| crystal | space group | method | incompressibility [GPa] | measured |
|---|---|---|---|---|
| triclinic Ga2In2AlSb5 | P1, No. 1 | SevenNet-l3i5 (machine-learned potential) | 35 | - |
| zinc-blende AlSb | - | GGA-PBEsol | 54 | bulk modulus = 58.2 GPa (zincblende) |
| Mg3Si2GeN3P3 | P31m | GGA-PBEsol | 87 | - |
| tetragonal SiGeC2 | P-4m2, No. 115 | r²SCAN | 212 | - |
| orthorhombic Ni3Co2 | Immm, No. 71 | MEAM (force field) | 201 | - |
| orthorhombic Pt2GeSi | Pmma, No. 51 | GGA-PBE | 160 | - |
| orthorhombic Sn8AuPd | C222, No. 21 | PET-OMAD-S (machine-learned potential) | 61 | - |
| hexagonal Sc2OSSe | P63mc, No. 186 | GGA-PBEsol | 95 | - |